Simulation summary

According to r2SCAN on a learned potential's geometries, one oxygen atom introduced into the amorphous TiB2 structure (average over simulation cells) (remark: an unconverged hop may be higher; a lower path may have been missed; a learned potential made the glass) has a ⟨l⟩ along the easiest endless path of 1.3 Å.

At the r2SCAN on a learned potential's geometries level, one boron atom introduced into the amorphous TaN structure (average over simulation cells) (remark: a learned potential made the glass) shows a ⟨l⟩ along the easiest endless path of 1.2 Å.